| Crystal | Space group | Method | Result |
|---|---|---|---|
| delafossite YCuO2 | R-3m | HSE06 hybrid DFT | theoretical direct band gap 4.01 eV |
| orthorhombic lutetium nickel telluride Lu7Ni2Te2 | Imm2 | r²SCAN+rVV10, from the Fermi surface | mean plasma frequency 2.18 eV |
| orthorhombic intermetallic CaCuZn | Pnma | DFT (PBEsol) | mass per unit volume 4.96 g/cc; total density of states (TDOS) at EF 0.58 per eV per atom |
| tetragonal nickel tantalum telluride NiTa4Te4 | P4/mcc | r²SCAN+rVV10 | volume 29.0 Å³/atom |
| tetragonal Mg2Ir5SiB2 | P4/mbm | r2SCAN meta-GGA | compression modulus 259 GPa |
| HgICl | Pmmn | r²SCAN+D4 | E_exf 11.9 meV/Å² |
| rhombohedral silver aluminum oxide Ag4AlO2 | R-3m | anisotropic Eliashberg theory in PBEsol | superconducting transition temperature from anisotropic Eliashberg theory 0.0 K |
| monoclinic LiNbOF4 | C2 | G0W0 from r²SCAN | minimum direct G0W0 band gap (r2SCAN starting point) 7.96 eV; direct QP gap minus fundamental QP gap (G_0W_0 from r2SCAN) 0.02 eV |
| Na4SnSb3 | Amm2 | r²SCAN+rVV10, from the optical spectrum | plasma frequency ωp of the free electrons 2.94 eV |
| half-Heusler lithium zinc nitride | - | r²SCAN, without spin-orbit coupling, averaged at 300 K | average effective mass of holes 0.87 m0 |
| InTiNbO6 | P42nm | r2SCAN meta-GGA | high-frequency dielectric constant 5.79; lowest Γ-point optical vibrational wavenumber -91 cm-1; maximum phonon frequency ω_max at Γ (with NAC) 820 cm-1 |
| trigonal gallium hafnium nitride Ga3HfN4 | P3m1 | r2SCAN meta-GGA | heat of formation -0.74 eV/atom |